DFT results

tetragonal RbCuCoTe<sub>2</sub> (I-4m2); TPSS; calculated band gap E<sub>g</sub> 0.00 eV
monoclinic MgSiO<sub>3</sub> (P2<sub>1</sub>/c), (100) in-plane biaxial strain of +2%; HSE06 (remark: doubtful: the cell isn't fully relaxed); calculated band gap E<sub>g</sub> 6.63 eV; vs lab value: unstrained MgSiO3 (enstatite, Pbca): band gap 8.8 eV (300 K, normal-incidence specular reflectance)
orthorhombic Ta<sub>4</sub>Pd (Fmmm); PBEsol; average volume per atom 17.0 A^3/atom
cubic TiIrCoPt (F-43m); optPBE-vdW; average volume per atom 14.6 A^3/atom
Ca5Cd (C2/m); PBEsol; lowest ω<sub>opt</sub>(Γ) (< 0 if imaginary) 45.42 1/cm
monoclinic BaTi<sub>2</sub>InO<sub>6</sub> (Cm); r²SCAN; total magnetic moment per atom 0.10 μB/atom
orthorhombic ordered Sc<sub>4</sub>Al<sub>0.5</sub>In<sub>0.5</sub>BiN<sub>2</sub> (Imm2), (001) in-plane biaxial strain of +1%; PBEsol; average DOS within approximately ±0.4 eV of the Fermi level 0.489 states/eV per atom; strain energy 2.143 meV atom⁻¹; average in-plane stress (tensile positive) 2.027 GPa
orthorhombic K<sub>2</sub>HfHF<sub>5</sub> (Amm2), under an applied pressure of 8 GPa; B3PW91; calculated smallest direct gap 7.450 eV; median optical transition energy 14.69 eV
cubic WZn<sub>7</sub> (Fm-3m); AM05; average DOS within approximately ±0.2 eV of the Fermi level 0.247 states/eV per atom
double perovskite Sr<sub>2</sub>AlNbO<sub>6</sub>, +2.25% biaxial (111) strain at constant perpendicular cell length; PBEsol; strain energy 15.37 meV atom⁻¹; average in-plane stress (tensile positive) 8.889 GPa
rhombohedral BaSrRhSi (R3m); PBEsol; formation energy per atom -0.52 eV atom⁻¹
tetragonal MnCo<sub>4</sub>Ni<sub>4</sub> (I4/mmm); MEAM (force field); C<sub>44</sub> 94.77 GPa; polycrystalline Poisson's ratio ν (Hill average) 0.322; longitudinal sound velocity v<sub>l</sub> (polycrystalline) 5.875 km/s; shear sound speed (polycrystalline) 3.014 km/s; Θ<sub>D</sub> (elastic) 449.9 K